Computed values

F/Si(100) at a coverage of 13.5 atoms/nm² (starting from the clean p(2×2) buckled-dimer surface), one impact of a neutral 5 eV Cl atom, 0° incidence (along the normal), aimed 0.1 Å from the top Si atom, passing an F 0.8 Å above the top at 1.30 Å and another F 0.6 Å above the top at 1.50 Å, slab temperature 0 K by RPBE on r2SCAN geometries (remark: not checked against measurements; one trajectory, not a mean) → ΔE_lasting = E(relaxed slab with Cl) + E(whatever left it, at rest) − E(untouched slab) − E(free Cl) -1.79 eV
β-Si3N4(0001) (clean, reconstructed surface), one impact of a neutral 50 eV Ar atom, incident 55° off normal, on a line 0.82 Å from N 0.5 Å below the top and 1.53 Å from Si 1.9 Å below the top, slab at 0 K by r²SCAN (remark: not checked against measurements; one trajectory, not a mean) → lasting change in total energy on going from the undisturbed target and free incident particle to the relaxed target plus any departed particles at rest 5.68 eV